Simulation summary

| Compound | System | Functional | Remark | Equivalent sphere diameter below which it is more stable than the α (corundum, R-3c) phase (at that phase's density) [nm] |
|---|---|---|---|---|
| Wulff-shaped particle of θ (C2/m) Al2O3 | with water at a chemical potential of -1.5 eV from a free molecule's energy at 0 K, from bulk and surface energies alone | r²SCAN on r²SCAN+rVV10 geometries | the same calculation in r2SCAN+rVV10 missed its lab check | 4.0 |